At the PBE+D3(BJ) level, Hg2STe [R3m] shows an electronic density of states near the Fermi level (within about 0.4 eV) of 0.078 states/eV per atom. At the r²SCAN level, α-WB(1 1 0) surface [No. 141] (d_slab = 5.5 Å) shows an electronic density of states near the Fermi level (within about 0.4 eV) of 0.417 states/eV per atom. According to PBEsol, Ta2Mo [No. 69] has an electronic density of states near the Fermi level (within about 0.4 eV) of 0.871 states/eV per atom. At the MS2 level, Pt6CoIrSi8 [No. 8] shows an electronic density of states near the Fermi level (within about 0.4 eV) of 0.240 states/eV per atom. According to r²SCAN+rVV10, a neutral Mg-on-Cu antisite defect in S-MgCuAl2 (supercell of 32 atoms) has an electronic density of states near the Fermi level (within about 0.4 eV) of 0.246 states/eV per atom. According to PBE, vanadium substituting for Zr in ZrP2 [No. 62] (on 1 of 8 sublattice sites) has an electronic density of states near the Fermi level (within about 0.4 eV) of 0.290 states/eV per atom. At the PBEsol level, neutral interstitial Al in Ga3Al3N5P [No. 156] (supercell of 36 atoms) shows an electronic density of states near the Fermi level (within about 0.4 eV) of 0.107 states/eV per atom. According to LDA, substitutional Ga in alpha-Ge (on 1 of 32 sublattice sites) has an electronic density of states near the Fermi level (within about 0.4 eV) of 0.138 states/eV per atom. At the PBEsol level, a neutral C interstitial in PdNiP [P31m] (27-atom cell) shows an electronic density of states near the Fermi level (within about 0.4 eV) of 0.535 states/eV per atom. According to LDA, a neutral Ti vacancy in TiMo [Cmmm] (32-atom cell) has an electronic density of states near the Fermi level (within about 0.4 eV) of 1.043 states/eV per atom. According to LDA, a neutral Sb-on-In antisite in In3Sb [Pm-3m] (32-atom cell) has an electronic density of states near the Fermi level (within about 0.4 eV) of 0.477 states/eV per atom. At the PBE+D3(BJ) level, P substituting for Se (site 3 of 5) in Hf4Se5Te3 [No. 8] (10% P substitution) shows an electronic density of states near the Fermi level (within about 0.4 eV) of 0.214 states/eV per atom. At the PBEsol level, B substituting for C in Ti3AlC2 [No. 194] (25% B substitution) shows an electronic density of states near the Fermi level (within about 0.4 eV) of 0.460 states/eV per atom. According to optB86b-vdW, Sb substituting for Se (next to 3 Zr) in ZrMoSe4 [No. 187] (on 1 of 16 sublattice sites) has an electronic density of states near the Fermi level (within about 0.4 eV) of 0.327 states/eV per atom. At the PBE level, a neutral vacancy on the B sublattice in AlB2-type YB2 (36-atom supercell at -1% (0001) epitaxial strain) shows an electronic density of states near the Fermi level (within about 0.4 eV) of 0.352 states/eV per atom. At the PW91 level, In substituting for Mo in MoOSe [No. 198] (12.5% In substitution) shows an electronic density of states near the Fermi level (within about 0.4 eV) of 0.701 states/eV per atom. At the vdW-DF-C09 level, N substituting for S (next to 3 V) in ScVS2Se2 [No. 156] (on 1 of 8 sublattice sites) shows an electronic density of states near the Fermi level (within about 0.4 eV) of 0.487 states/eV per atom, a near-EF spin polarization of -0.29 %, a net spin magnetic moment per cell of 0.113 Bohr magnetons and a largest atomic spin magnetic moment of 0.034 Bohr magnetons. According to PBEsol, neutral interstitial H in Hf5CN4 [No. 166] (supercell of 30 atoms) has an electronic density of states near the Fermi level (within about 0.4 eV) of 0.256 states/eV per atom. According to PBEsol, As substituting for Sn (site 3 of 4) in GeSn4 [No. 12] (on 1 of 24 sublattice sites) has an electronic density of states near the Fermi level (within about 0.4 eV) of 0.157 states/eV per atom. According to PBEsol, Al substituting for In in ScInZr2N4 [No. 160] (on 1 of 4 sublattice sites) has an electronic density of states near the Fermi level (within about 0.4 eV) of 0.209 states/eV per atom. According to optB88-vdW, a neutral Mn-on-Nb antisite defect in TaNbMn4 [No. 216] (supercell of 24 atoms) has an electronic density of states near the Fermi level (within about 0.4 eV) of 1.401 states/eV per atom, a near-EF spin polarization of -5.39 % and a largest atomic spin magnetic moment of 2.612 Bohr magnetons. At the PBE level, ZrW6 [Fmmm] shows an electronic density of states near the Fermi level (within about 0.4 eV) of 0.561 states/eV per atom. At the PBEsol level, B substituting for C in Sn2CGe [Pmn21] (1 in 8) shows an electronic density of states near the Fermi level (within about 0.4 eV) of 0.087 states/eV per atom. According to optB88-vdW, TiN [No. 139] has an electronic density of states near the Fermi level (within about 0.4 eV) of 0.409 states/eV per atom. At the LDA level, neutral interstitial H in Co3NiSi8 [No. 65] (supercell of 24 atoms) shows an electronic density of states near the Fermi level (within about 0.4 eV) of 0.210 states/eV per atom. At the PBEsol level, Ru [No. 225] shows an electronic density of states near the Fermi level (within about 0.4 eV) of 1.012 states/eV per atom. According to PBE, Cd substituting for Ag (site 1 of 2) in Ag3Cu3Sn2 [No. 25] (8.33% Cd-doped, at a (100) biaxial strain of -0.75% (ordered structure's axes)) has an electronic density of states near the Fermi level (within about 0.4 eV) of 0.252 states/eV per atom. At the PBE level, Si substituting for Al (site 1 of 2) in Ta3Mo3Al2C4 [No. 156] (16.7% Si substitution) shows an electronic density of states near the Fermi level (within about 0.4 eV) of 0.473 states/eV per atom. At the PBE level, AlB2-type HfB2 [No. 191] shows an electronic density of states near the Fermi level (within about 0.4 eV) of 0.088 states/eV per atom. According to PBEsol+D3(BJ), Rb [No. 229] has an electronic density of states near the Fermi level (within about 0.4 eV) of 0.881 states/eV per atom, a direction-averaged Drude plasma frequency of 3.908 eV and a bulk resistivity × MFP, directional mean of 23.40 10⁻¹⁶ Ω m². As measured, Rb (Im-3m) has a plasma energy of 3.65 eV (from optical plasma edge, core polarisation neglected). At the PBE level, a neutral vacancy on the Zn sublattice in Mg2Cu3Zn [No. 166] (supercell of 24 atoms) (remark: doubtful: the average over energy may be far from the value at the Fermi level itself, and can even change the other way) shows an electronic density of states near the Fermi level (within about 0.4 eV) of 0.375 states/eV per atom. According to PBEsol, FeCoNi [No. 107] has an electronic density of states near the Fermi level (within about 0.4 eV) of 1.104 states/eV per atom, a near-EF spin polarization of -50.79 % and a largest atomic spin magnetic moment of 2.495 Bohr magnetons.